{"compound": "tetragonal AgBr2Rb3", "space_group": "I4/mmm, tetragonal", "method": "PBEsol", "calculated lowest direct bandgap [eV]": 1.752}
{"compound": "tetragonal Br4CsGeRb", "space_group": "I4mm, tetragonal", "system": "(110) plane strained biaxially by +2%", "method": "HSEsol", "calculated lowest direct bandgap [eV]": 1.685}
{"compound": "trigonal Hf3PtSe8", "space_group": "P-3m1, trigonal", "system": "(0001) plane strained biaxially by +1.6%", "method": "LDA", "calculated lowest direct bandgap [eV]": 0.851}
{"compound": "rhombohedral ordered Mg0.5Cd0.5S0.5Te0.5", "space_group": "R3m, rhombohedral", "method": "DD-r2SCANH", "calculated lowest direct bandgap [eV]": 2.050}
{"compound": "hexagonal AlHNaP", "space_group": "P6_3mc, hexagonal", "method": "CAM-B3LYP", "calculated lowest direct bandgap [eV]": 6.686}
{"compound": "tetragonal AsGa", "space_group": "P4_2/mnm, tetragonal", "method": "AM05", "calculated lowest direct bandgap [eV]": 0.510, "experiment": "AsGa (zincblende, F-43m): band gap = 1.43 eV"}
{"compound": "tetragonal ordered NaMg0.5Zn0.5As", "space_group": "P-4m2, tetragonal", "method": "HSE06", "calculated lowest direct bandgap [eV]": 1.060, "hole eff. mass (directional harmonic avg.) [m0]": 0.193, "Hill shear modulus [GPa]": 21.32, "VRH Young's modulus [GPa]": 55.29, "single-crystal elastic constant C11 [GPa]": 76.31, "single-crystal elastic constant C12 [GPa]": 37.18}
{"compound": "chalcopyrite N2SiZn", "method": "QSGW", "calculated lowest direct bandgap [eV]": 5.599}